DFT results

Fe2BaSe3 (space group Pnma) by r²SCAN+rVV10 → formation enthalpy -1.09 eV atom⁻¹